DFT results

HSE06@PBE gives hafnium germanate in Cmmm a theoretical minimum direct band gap of 3.426 eV.

DFT (r2SCAN) predicts that a two-dimensional (2D) nanosheet of Hf3S4Se2 in Cm (1L nanosheet) has a theoretical minimum direct band gap of 1.328 eV.

HSE03 gives the (11-20) surface of GaInAsBi in P3m1 (6.5 Å film) a theoretical minimum direct band gap of 1.234 eV.

hybrid DFT (HSE06) gives the (110) surface of MgO in Fm-3m (7.5 Å film) a theoretical minimum direct band gap of 3.259 eV. When bulk MgO (Fm-3m) is measured, the band gap is 7.8 eV (direct).